ferberite (FeWO4) (space group P2/c) | DFT-HSE06 | theoretical minimum direct energy gap: 2.01 eV | theoretical E_g (with SOC): 1.99 eV
LaPd6Sn4 (space group P-6m2) | DFT-r2SCAN | average volume per atom: 19.5 Å³ per atom
chalcopyrite GaAgSe2 (102) | r2SCAN+rVV10 | surface energy: 0.51 J/m^2
AlMg2AgTe4 (space group I-42m, No. 121), Co at the Al position | the study of a defect (r2SCAN+rVV10, against HSE06's band edges) | E_f(defect) at E_F = (E_V + E_C)/2 for the most favorable chemical potentials: 0.65 eV
Sr3Ga2As4 (space group C2/c) | DFT-HSE06 | average volume per atom: 27.2 Å³ per atom
SnCdAg2Te4 (space group I-4, No. 82), spin-unpolarized | HSE06+D3 | enthalpy of formation: -0.21 eV per atom
CuDyOSe (space group P4/nmm, No. 129) | DFT-r2SCAN | average volume per atom: 16.3 Å³ per atom
AlAg2BSe4 (space group I-4, No. 82) | r2SCAN+rVV10 | D_calc: 5.48 g cm⁻³ | energy relative to the most stable decomposition products: 33 meV atom⁻¹ | cohesive energy of the solid: 3.80 eV per atom
chalcopyrite InAgS2 (space group I-42d, No. 122), vanadium at the In position | r2SCAN, against HSE06's band edges | donor ionization energy ΔE_D from the conduction band edge: 0.89 eV | deepest defect transition level, from the nearer of the VBM and CBM: 0.58 eV | defect PL peak position: 0.64 eV | classical barrier for nonradiative carrier capture: 0.41 eV
GeSiTe3 (space group P2_1/c, No. 14) | r2SCAN+rVV10 | D_calc: 4.89 g cm⁻³ | energy relative to the most stable decomposition products: 75 meV atom⁻¹ | cohesive energy of the solid: 3.28 eV per atom
Ni4Si (space group Cmmm), (151) surface | DFT-r2SCAN | vacuum work function: 5.00 eV
CrIn3O6 (111) (space group Ia-3, No. 206) | r2SCAN+U+rVV10 | ionisation potential from a semi-local functional: 6.42 eV | electron affinity χ from a semilocal functional: 4.32 eV